DFT results

6-atom Zn cluster on the bare GaAs(110) surface, lowest form found, unreacted with the surface; HSE06+D3(BJ)//r2SCAN+rVV10 (remark: the same calculation in r2SCAN+rVV10 missed its lab check; the flat form isn't level); cluster binding energy per atom vs. separated adatoms on the surface (positive = bound): 0.06 eV; cohesive energy per atom of the adsorbed cluster, including its bonding to the surface, vs. free atoms (positive = bound): 1.05 eV; energy cost of dividing into two surface-bound clusters with 4 and 2 atoms: 0.53 eV
a 3-atom In cluster on monolayer MoTe2, lowest form found, unreacted with the surface; r2SCAN+rVV10 (remark: this method missed its lab check); cluster binding energy per atom vs. separated adatoms on the surface (positive = bound): 0.25 eV; dissociation energy for loss of one atom as an isolated adatom: 0.55 eV; cohesive energy per atom of the adsorbed cluster, including its bonding to the surface, vs. free atoms (positive = bound): 1.56 eV
Mn_3/ML-MoS₂ (ML = monolayer), lowest form found, unreacted with the surface; rev-vdW-DF2 (remark: the same calculation in r2SCAN+rVV10 missed its lab check; rests on an intact structure that is metastable against reacting with the surface; its magnetic state differs between methods); cluster binding energy per atom vs. separated adatoms on the surface (positive = bound): 0.67 eV; dissociation energy for loss of one atom as an isolated adatom: 1.28 eV
Ir4 adsorbed on the fluorinated α-Al₂O₃(0001) surface with 15.3 bridging F atoms per nm², lowest form found, unreacted with the surface; HSE06+D3(BJ)//r2SCAN+rVV10 (remark: the same calculation in r2SCAN+rVV10 missed its lab check); cluster binding energy per atom vs. separated adatoms on the surface (positive = bound): 2.70 eV; cohesive energy per atom of the adsorbed cluster, including its bonding to the surface, vs. free atoms (positive = bound): 3.05 eV; energy cost of dividing into two surface-bound clusters with 2 and 2 atoms: 4.27 eV
Rh3 adsorbed on clean wurtzite ZnO(101̄0), lowest form found, unreacted with the surface; DFT-PBEsol (remark: the same calculation in r2SCAN+rVV10 missed its lab check; the intact adatom is only metastable); cluster binding energy per atom vs. separated adatoms on the surface (positive = bound): 1.35 eV
4-atom Sb cluster on the bare TiC(100) surface, lowest form found, unreacted with the surface; RPBE (remark: the same calculation in r2SCAN+rVV10 missed its lab check); cluster binding energy per atom vs. separated adatoms on the surface (positive = bound): 0.54 eV; dissociation energy for loss of one atom as an isolated adatom: 0.69 eV; cohesive energy per atom of the adsorbed cluster, including its bonding to the surface, vs. free atoms (positive = bound): 2.56 eV; energy cost of dividing into two surface-bound clusters with 2 and 2 atoms: 0.12 eV
Ti_2 cluster adsorbed on Ag(111), lowest form found, unreacted with the surface; RPBE (remark: the same calculation in r2SCAN+rVV10 missed its lab check); cluster binding energy per atom vs. separated adatoms on the surface (positive = bound): 0.62 eV; dissociation energy for loss of one atom as an isolated adatom: 1.24 eV; energy per atom relative to the bulk metal: 2.04 eV; cohesive energy per atom of the adsorbed cluster, including its bonding to the surface, vs. free atoms (positive = bound): 2.77 eV
a 4-atom Ta cluster on α-cristobalite SiO2(101) with 2.4 OSiMe3 and 2.4 OH per nm², lowest form found, unreacted with the surface; HSE06+D3(BJ)//r2SCAN+rVV10 (remark: the same calculation in r2SCAN+rVV10 missed its lab check; an atom lies within the surface; may include a change of the surface itself; includes the cost of raising sunken adatoms to the surface; rests on an intact structure that is metastable against reacting with the surface); cluster binding energy per atom vs. separated adatoms on the surface (positive = bound): 3.39 eV
Mg_4/1T-PtSe₂ (monolayer), lowest form found, unreacted with the surface; rev-vdW-DF2 (remark: the same calculation in r2SCAN+rVV10 missed its lab check; rests on an intact structure that is metastable against reacting with the surface; the flat form isn't level); cluster binding energy per atom vs. separated adatoms on the surface (positive = bound): 0.09 eV; dissociation energy for loss of one atom as an isolated adatom: 0.24 eV; energy per atom relative to the bulk metal: 0.47 eV; cohesive energy per atom of the adsorbed cluster, including its bonding to the surface, vs. free atoms (positive = bound): 0.90 eV; energy cost of dividing into two surface-bound clusters with 2 and 2 atoms: 0.46 eV
Nb_6 cluster adsorbed on Ir(111), lowest form found, unreacted with the surface; DFT-PBEsol (remark: the same calculation in r2SCAN+rVV10 missed its lab check); cluster binding energy per atom vs. separated adatoms on the surface (positive = bound): -0.26 eV; dissociation energy for loss of one atom as an isolated adatom: -0.22 eV; energy per atom relative to the bulk metal: 0.18 eV; energy cost of dividing into two surface-bound clusters with 4 and 2 atoms: 0.12 eV; energy cost of dividing into two surface-bound clusters with 3 and 3 atoms: 0.22 eV
a 2-atom Bi cluster on bare InP(110), lowest form found, unreacted with the surface; r2SCAN+rVV10 (remark: this method missed its lab check); cluster binding energy per atom vs. separated adatoms on the surface (positive = bound): 0.26 eV; dissociation energy for loss of one atom as an isolated adatom: 0.52 eV; cohesive energy per atom of the adsorbed cluster, including its bonding to the surface, vs. free atoms (positive = bound): 2.12 eV
Bi_3 on clean C54 TiSi₂(001), lowest form found, including any reaction with the surface; RPBE (remark: the same calculation in r2SCAN+rVV10 missed its lab check; it reacts with the surface, and a lower structure may well be missing; the thin slab distorts; the surface is metastable, as it has a lower form); cluster binding energy per atom vs. separated adatoms on the surface (positive = bound): -0.23 eV; cohesive energy per atom of the adsorbed cluster, including its bonding to the surface, vs. free atoms (positive = bound): 2.77 eV
4-atom Sb cluster on the bare TaC(100) surface, lowest form found, unreacted with the surface; DFT-PBEsol (remark: the same calculation in r2SCAN+rVV10 missed its lab check); cluster binding energy per atom vs. separated adatoms on the surface (positive = bound): -0.31 eV; dissociation energy for loss of one atom as an isolated adatom: -0.57 eV; cohesive energy per atom of the adsorbed cluster, including its bonding to the surface, vs. free atoms (positive = bound): 3.29 eV
a 3-atom Pt cluster on hydroxylated monoclinic HfO2(-111), with 2.3 terminal OH and 2.3 bridging OH per nm², lowest form found, unreacted with the surface; r2SCAN+rVV10 (remark: this method missed its lab check); cluster binding energy per atom vs. separated adatoms on the surface (positive = bound): 0.20 eV; energy per atom relative to the bulk metal: 2.03 eV; cohesive energy per atom of the adsorbed cluster, including its bonding to the surface, vs. free atoms (positive = bound): 4.08 eV
Fe_4/β-Si₃N₄(101̄0), NH₂ density 4.5 nm⁻², NH density 4.5 nm⁻², lowest form found, unreacted with the surface; DFT-PBEsol (remark: the same calculation in r2SCAN+rVV10 missed its lab check; may include a change of the surface itself; an atom lies within the surface; rests on an intact structure that is metastable against reacting with the surface); cluster binding energy per atom vs. separated adatoms on the surface (positive = bound): 2.05 eV; dissociation energy for loss of one atom as an isolated adatom: 2.78 eV
4-atom Pd cluster on the bare ZrN(100) surface, lowest form found, unreacted with the surface; DFT-PBEsol (remark: the same calculation in r2SCAN+rVV10 missed its lab check; a cluster changed between flat and heaped in this method; the flat form isn't level); cluster binding energy per atom vs. separated adatoms on the surface (positive = bound): 0.55 eV; dissociation energy for loss of one atom as an isolated adatom: 1.00 eV; energy per atom relative to the bulk metal: 0.56 eV; cohesive energy per atom of the adsorbed cluster, including its bonding to the surface, vs. free atoms (positive = bound): 3.89 eV; energy cost of dividing into two surface-bound clusters with 2 and 2 atoms: 0.79 eV
Sb_3 cluster on H-terminated 4H-SiC(0001) (one H per top-layer Si atom), lowest form found, unreacted with the surface; r2SCAN+rVV10 (remark: this method missed its lab check; rests on an intact structure that is metastable against reacting with the surface); cluster binding energy per atom vs. separated adatoms on the surface (positive = bound): 1.72 eV; dissociation energy for loss of one atom as an isolated adatom: 2.39 eV
tin cluster of 4 atoms on Ru(0001) precovered with a complete H layer in fcc threefold hollows, lowest form found, unreacted with the surface; DFT-PBEsol (remark: the same calculation in r2SCAN+rVV10 missed its lab check; includes the adatoms' reaction with the surface's H); cluster binding energy per atom vs. separated adatoms on the surface (positive = bound): 0.09 eV; dissociation energy for loss of one atom as an isolated adatom: 0.15 eV
4-atom Bi nanocluster on adsorbate-free beta-Mo₂N(001), lowest form found, unreacted with the surface; r2SCAN+rVV10 (remark: this method missed its lab check; the slab's magnetism may be an artefact); cluster binding energy per atom vs. separated adatoms on the surface (positive = bound): -0.44 eV; dissociation energy for loss of one atom as an isolated adatom: -0.32 eV; cohesive energy per atom of the adsorbed cluster, including its bonding to the surface, vs. free atoms (positive = bound): 3.75 eV; energy cost of dividing into two surface-bound clusters with 2 and 2 atoms: 1.04 eV
5-atom Fe cluster on the bare RuO₂(110) surface, lowest form found, unreacted with the surface; DFT-PBEsol (remark: the same calculation in r2SCAN+rVV10 missed its lab check; rests on an intact structure that is metastable against reacting with the surface; the slab's magnetism may be an artefact); cluster binding energy per atom vs. separated adatoms on the surface (positive = bound): 0.51 eV; dissociation energy for loss of one atom as an isolated adatom: 0.60 eV; energy per atom relative to the bulk metal: 0.85 eV; cohesive energy per atom of the adsorbed cluster, including its bonding to the surface, vs. free atoms (positive = bound): 4.80 eV; energy cost of dividing into two surface-bound clusters with 3 and 2 atoms: 0.86 eV
Al4/H-Si(111), with one H on every top Si atom, lowest form found, unreacted with the surface; r2SCAN+rVV10 (remark: this method missed its lab check; the intact adatom is only metastable; rests on an intact structure that is metastable against reacting with the surface; the flat form may be barely stable, or a saddle; the flat form isn't level); cluster binding energy per atom vs. separated adatoms on the surface (positive = bound): 1.09 eV; dissociation energy for loss of one atom as an isolated adatom: 2.13 eV
6-atom Ti cluster on the bare GaN(101̄0) surface, lowest form found, unreacted with the surface; rev-vdW-DF2 (remark: the same calculation in r2SCAN+rVV10 missed its lab check; the intact adatom is only metastable; a larger cell may hold a lower, longer shape; rests on an intact structure that is metastable against reacting with the surface); cluster binding energy per atom vs. separated adatoms on the surface (positive = bound): -0.05 eV; dissociation energy for loss of one atom as an isolated adatom: 0.08 eV